At the ωB97M-V//ωB97X-D3(BJ) level, the gas-phase dissociative ionization e⁻ + Mg(OH)(hfac) → Mg(hfac) + OH⁺ + 2 e⁻ (hfac: hexafluoroacetylacetonato) (remark: not checked against measurements) shows a thermodynamic threshold energy at 0 K of 17.86 eV.